Calculated properties

[r2SCAN on r2SCAN+rVV10 geometries] (2×2) phase of fcc-site O on Ir(111) at 1/4 ML coverage, N atom (bonded to 2 C and Al; one of 3 alike) of intact adsorbed Al(NMe2)3, coverage 0.98 per nm²: Bader charge of N (ground state) = -1.45 e, Bader charge of N (with the core hole, counting its charge) = -1.31 e, adsorbate's gain of Bader electrons with the core hole (which overstates the charge transfer) = 0.66
[HSE06-D3(BJ)//r2SCAN+rVV10] Ge(100)-(2×1), with one Br on each dimer atom, etch step (*Ge)GeBr3 + Cl2(g) → *GeCl + GeBr3Cl(g) (Cl2 breaking the last Ge-Ge back bond; once the site has reacted with 2 Br2), 1.28 nm² cell (remark: includes the strain of a crowded layer; its k-points omit Γ, so the gap may be too wide; may include the relief of strain in an etched pit): computed gap of the thin slab with its surface states (after the step, with any gaseous product gone) = 1.74 eV, highest occupied level of the slab (after the step, with any gaseous product gone, relative to vacuum) = -6.38 eV, lowest unoccupied level of the slab (after the step, with any gaseous product gone, relative to vacuum) = -4.64 eV
[HISS + transition-state theory with r2SCAN prefactors] O vacancy in a-InGaZnO4, 168-atom sample no. 8 (remark: a learned potential made the glass; not checked against measurements; corrected for the glass's own relaxation; a lower path may be missing): log10 of the diffusivity's Arrhenius prefactor in cm²/s (charge +2, 100 to 400 °C) = -1.1
[r2SCAN ΔSCF on HSE06 geometries] nitrided SiO2 on the (0001) and (000-1) faces of 4H-SiC, Si atom (bonded to 1 H at 1.47 Å, 2 O at 1.63 to 1.64 Å and 1 N at 1.72 Å; bonded to the added H; 1.8 Å into the amorphous SiO2 from the interface at the Si face (0001) of 4H-SiC) at an O vacancy with added H (charge -1; 1.6 Å into the amorphous SiO2 from the interface at the Si face (0001) of 4H-SiC) in a stack (remark: atoms' shifts narrowly missed their lab check; one small model of the interface; a lower structure may be missing; the frozen core made Si's shifts 12% too large in test molecules): core-level Si 2p binding-energy shift (relative to the same atom without the defect) = -1.10 eV
[r2SCAN on HSE06 geometries] wurtzite AlN (P63mc), Sb on N's site, charge +1, spin 1/2, about C3v symmetry, nucleus: Al with 3 N at 1.86 to 1.87 Å and 1 Sb at 2.39 Å, 2.39 Å from the atom with the most spin, mean of 3 alike (remark: the isotropic part lacks core polarization): isotropic ²⁷Al hyperfine coupling a = -8.36 MHz, axial ²⁷Al hyperfine coupling b (A∥ = a + 2b) = 1.67 MHz
[DD-r2SCAN] diamond cubic Si (Fd-3m), In on Si's site next to interstitial Fe, net spin 4 μB at charge +1 and 3 μB at charge 0 (remark: such values missed their lab check): vertical emission energy if radiative (electron capture at charge +1) = 0.96 eV, vertical photoionization energy (electron release from charge 0) = 1.11 eV, vertical photoionization energy (hole release from charge +1) = 0.19 eV
[HSE06] an O vacancy near the interface of Al-doped HfO2/SiO2 on Si(001), 0.8 Å into the amorphous SiO2 from interface 2, the first interface of SiO2 with HfO2, total charge 0, reaction: Si-Si + H2 → Si-H + H-Si (remark: one path at one site in one model; an end point may not be fully relaxed; may include a change elsewhere in the stack; more than one step, with one saddle converged; the path dips below its end; not checked against measurements): reverse barrier = 2.83 eV
[rev-vdW-DF2 on r2SCAN+rVV10 geometries] amorphous phase of Y2O3, one H2 molecule, at one cell's bottleneck, in a ring of 4 Y and 4 O atoms, centred 1.95 Å from the nearest atom of the undisturbed glass, closest contact H to O 1.77 Å (remark: not checked against measurements; a learned potential made the glass; for the intact gas, which may also react with the glass): barrier to permeation (highest point of the easiest path through the glass, relative to the free gas) = 0.72 eV, barrier to diffusion (highest point of the easiest path through the glass, relative to the lowest site) = 0.67 eV
[r²SCAN] Ge on Ga's site with added H near the interface of SiO2 on the polar faces of GaN, 3.2 Å into the GaN from interface 1, the Ga face, (0001), of GaN against SiO2 (remark: one site in one model; one charge is only metastable; the same calculation in HSE06 missed its lab check): transition level above valence band of GaN (+1/0) = 2.64 eV
[PBEsol on r2SCAN geometries] molybdenum mononitride (MoN) (Pnma), Nb impurity, rich limits set by the pure elements or spontaneous vacancies, ignoring other compounds (remark: the same calculation in r2SCAN missed its lab check; the perfect host can distort, which makes this less sure; this route is in doubt): equilibrium activation energy of diffusion by Mo vacancies, from its most stable site (Mo-rich) = 4.18 eV, equilibrium activation energy of diffusion by Mo vacancies, from its most stable site (N-rich) = 3.11 eV
[HISS] O vacancy with added 2 H near the interface of amorphous SiO2 on amorphous InGaZnO4 (model 2), 1.2 Å into the amorphous InGaZnO4 from interface 1 (remark: one site in one model; one charge is only metastable; the passivant doesn't stay bonded at the defect; the defect moves or rebonds away from this site; includes a wider rearrangement of the stack; an unsure charge correction; the same calculation in HSE06 missed its lab check): transition level above valence band of amorphous InGaZnO4 (+4/+3) = 7.49 eV, transition level above valence band of amorphous InGaZnO4 (+4/+2) = 4.63 eV
[rev-vdW-DF2] dissociation of adsorbed AlCl3 into adsorbed AlCl2 and Cl on Ni(111) (remark: it probably has a faster way to split; DFT didn't follow the whole path): Al-Cl distance in the transition state (breaking bond) = 2.34 Å, magnitude of the transition state's imaginary frequency (rigid slab) = 11 cm-1, net Bader charge on the adsorbate in the transition state = 0.09 e, zero-point correction to the forward barrier = -0.01 eV
[RPBE//r2SCAN+rVV10] beta-PbF2 (111), reaction Pb* + F* + HBr(g) → PbBr* + HF(g) at a top Pb atom (originally bonded to 7 F), 1.35 nm² cell (remark: not checked against measurements; may include a rearrangement of the surface): reaction energy of the ligand's uptake = 0.60 eV
[r2SCAN+rVV10//rev-vdW-DF2] CH3CHOH(ads) on CO-precovered Ru(0001) with a CO areal density of 9.8 × 10^14 cm⁻², 1.02 nm² cell (remark: the same calculation in rev-vdW-DF2 missed its lab check on clean surfaces; includes a transfer of charge that depends on the cell, and is probably overstated; it binds differently on the clean surface): change in adsorption energy from the clean surface (positive if weaker) = 0.27 eV
[HSE06 at r2SCAN's lattice] beta-gallium oxide, nitrogen–carbon complex (NO–CO), charge +1, at a 3-fold site of O, C1 symmetry, local vibrational mode: the 2nd highest of 2 (remark: its lab check passed, but had no case like this; may lie within the host's longitudinal optical band): harmonic wavenumber = 836 cm-1
[LAK on r2SCAN geometries] non-crystalline In–Ga–Zn oxide with [In]:[Ga]:[Zn] = 1:4:1, Ga atom (bonded to 4 O; 3.49 Å from the defect) at an O vacancy holding one H (charge +1; as H on metal; the missing O was bonded to 1 In, 1 Ga and 1 Zn; nearest metals Ga at 1.9 Å, In at 2.1 Å, Zn at 2.2 Å, Ga at 3.5 Å and Zn at 3.6 Å) (remark: such values missed their lab check; a learned potential made the glass): quadrupole coupling C_Q of ⁷¹Ga = -14.7 MHz
[r2SCAN+rVV10] a regular Al-O bond near the interface of Al2O3 on As-terminated In0.5Ga0.5As(001), 1.0 Å into the amorphous Al2O3 from interface 1, the upper As-terminated (001) face of In0.5Ga0.5As against Al2O3, total charge 0, reaction: Al-O + HCl → Al-Cl + H-O (remark: one path at one site in one model; the bonds that change differ from those named; an end point may not be fully relaxed; more than one step, with one saddle converged; not checked against measurements): energy of the transition state relative to the neutral site alone and HCl in the gas = 1.65 eV
[LDA] wurtzite ZnO with Na on 4.17% of the cation sites and compensating vacancies on 2.08% of the O sites, stress-free, one quasi-random Zn46Na2O47 cell, uniform polarization reversal through the layered hexagonal structure (remark: the same calculation in r2SCAN+rVV10 missed its lab check; real films switch at far lower fields): intrinsic coercive field from the path's steepest slope (forward) = 17.7 MV/cm, intrinsic coercive field from the path's steepest slope (backward) = 18.4 MV/cm
[r2SCAN on r2SCAN+rVV10 geometries] bare Al(111), Cl atom (bonded to Al of the surface) of the adsorbed product of the step SiCl4 → SiCl3* + Cl*, coverage 0.91 per nm² (remark: the product may have lower forms): Bader charge of Cl (ground state) = -0.82 e, Bader charge of Cl (with the core hole, counting its charge) = -0.09 e, adsorbate's gain of Bader electrons with the core hole (which overstates the charge transfer) = 0.35
[LAK on r2SCAN geometries] gallium zinc oxide (amorphous, 1 Ga per 5 Zn), O atom (neighbours Ga at 1.85 Å (which has 4 O), Zn at 1.91 Å (3 O), Zn at 1.99 Å (4 O); 3.46 Å from the defect) at an O vacancy holding one H (charge 0; as H on metal; the missing O was bonded to 4 Zn; nearest metals Zn at 1.9 Å, Zn at 1.9 Å, Zn at 2.2 Å, Zn at 2.7 Å and Zn at 2.9 Å) (remark: not checked against measurements; a learned potential made the glass; it may ionize in a larger cell; this form is never the stable one in HSE06): isotropic ¹⁷O hyperfine coupling = -84.0 MHz, principal ¹⁷O hyperfine value (smallest in size) = -71.0 MHz, principal ¹⁷O hyperfine value (middle in size) = -71.0 MHz, principal ¹⁷O hyperfine value (largest in size) = -111 MHz
[HSE06 at r2SCAN's lattice] A-lanthanum oxide, nitrogen–hafnium complex (NO–HfLa), charge +3, at a 4-fold site of O, C1 symmetry: bond length N-O (at the defect) = 1.354 Å
[r2SCAN+rVV10] shorted FeCAP made of (001)-oriented Pca21 HfO2 and (111)-oriented, titanium-terminated TiN electrodes, 10 cation planes thick, rock-salt TiN strained to fit the film, abrupt single-domain model, polarization counted from cubic fluorite, planes counted from the interface that the polarization points away from (remark: not checked against measurements): density of states at the Fermi level in cation plane 1 = 0.23 per eV per cation, density of states at the Fermi level in cation plane 2 = 0.010 per eV per cation, density of states at the Fermi level in cation plane 3 = 0.0012 per eV per cation, density of states at the Fermi level in cation plane 4 = 9.5e-05 per eV per cation, density of states at the Fermi level in cation plane 5 = 7.5e-06 per eV per cation, density of states at the Fermi level in cation plane 6 = 9.8e-06 per eV per cation
[r²SCAN] aluminum arsenide (AlAs) (F-43m), under a constant hydrostatic pressure of 4 GPa, in tension along [100], other stresses relaxed, stress and strain counted from the hydrostatic state: transverse strain (along [010], at 15% tensile strain) = -4.2 %, transverse strain (along [010], at 17.5% tensile strain) = -4.6 %, transverse strain (along [010], at 20% tensile strain) = -5.0 %, transverse strain (along [010], at 22.5% tensile strain) = -5.4 %, transverse strain (along [010], at 25% tensile strain) = -5.6 %
[r2SCAN+rVV10] stack of 6 WS2 monolayers in AbA BcB AbA CaC AbA BcB order, sites lettered from the bottom, anions in capitals (remark: not checked against measurements): interlayer binding energy (per interface) = 22.39 meV/Å²
[harmonic transition-state theory on rev-vdW-DF2] surface step TiCl4* + H* → TiCl3* + HCl* on Si-terminated C54-TiSi2(111) with 17.6 H per nm² already adsorbed, 1.36 nm² cell (remark: this method missed its lab check on clean surfaces' barriers; the surface itself rearranges; the layer has a lower arrangement that the search missed; the barrier may be too high, as the path starts above the reactants' lowest state; the layer rearranges into a higher form than its reference, and a lower one may exist; the search may have missed a lower arrangement of the layer; may include a further rebuilding of the surface; may be too fast, as any rise to the separated fragments isn't counted): log10 of the forward rate constant in s⁻¹ (200 °C, per site at unit coverages) = -7.0, log10 of the forward rate constant in s⁻¹ (300 °C, per site at unit coverages) = -3.4, log10 of the forward rate constant in s⁻¹ (400 °C, per site at unit coverages) = -0.9
[harmonic transition-state theory on RPBE//rev-vdW-DF2] formation of Rh(CH3C(O)CHC(CH2)O)(acac)2* + H* from Rh(acac)3* on Rh(100), acac: acetylacetonate: log10 of the backward rate constant in s⁻¹ (300 °C, per site at unit coverages) = 4.6, log10 of the reaction probability per collision from the gas (300 °C) = -19.0
[r2SCAN+rVV10 on rescaled r2SCAN geometries] W (Pm-3n), interstitial I, under 1 bar of I2, if no compound forms (remark: not checked against measurements; the small cell strains the interstitial, raising its energy): log10 of the solubility in I atoms per host atom (100 °C) = -166.6, log10 of the solubility in I atoms per host atom (400 °C) = -94.5, log10 of the solubility in I atoms per host atom (800 °C) = -61.0
[PW6B95-D3(BJ)//ωB97X-D3(BJ)] the gas-phase silylation Ni(Me-amd)2 + Si2H6 → Ni(Me-amd)(SiH3) + SiH3N(C(CH3)(NCH3))(CH3), Me-amd: N,N'-dimethylacetamidinate (remark: not checked against measurements): reaction enthalpy at 298 K = 65.9 kJ/mol
[RPBE on rescaled r2SCAN geometries] molybdenum (Mo) (Im-3m), substitutional Cl-Cl pair on Mo sites, 108-site supercell, 3.01 Å apart, on lattice sites 3.15 Å apart, sharing no host neighbours (remark: the same calculation in r2SCAN missed its lab check on indium's pairs in Cu and Ag): binding energy (positive if they attract) = 0.769 eV
[rev-vdW-DF2] an adatom of Al on free-standing monolayer 1T-SnS2 (remark: depends on the cell's size; the adatom has sunk in, nearly as a split interstitial; the same atoms are lower as another defect; not checked against measurements): formation energy when neutral (from fcc Al) = -0.46 eV
[HSE06 ΔSCF on r2SCAN+rVV10 geometries] pristine am-HfO2 surface, Cl atom (bonded to Hf of the surface) of reacted SiMe3Cl (split into C3H9Si (on O) and Cl (on Hf)), coverage 0.84 per nm² (remark: its lab check passed, but had no case like this; one small patch, and a learned potential made the glass; other products may be lower): core-level Cl 2p3/2 binding energy (from the vacuum level of the adsorbate-free surface, calibrated to one measured line) = 203.58 eV
[HSE06 ΔSCF on r2SCAN+rVV10 geometries] hydroxylated (0001) slab of wurtzite ZnO (bridging OH: 5.6 nm⁻²), surface O atom (bonded to H and 2 Zn; donating an H bond to O; 0.1 Å above the adsorbate-free surface's top heavy atom) beside intact adsorbed C2H4, coverage 0.92 per nm² (remark: the slab has an unscreened polarization field; the slab's own field lowers the top's lines by roughly 0.2 eV against the substrate's; a bond of the surface opens): core-level O 1s binding energy (from the vacuum level of the adsorbate-free surface, calibrated to one measured line) = 533.73 eV, core-level O 1s binding-energy shift (relative to the substrate's own line) = 0.61 eV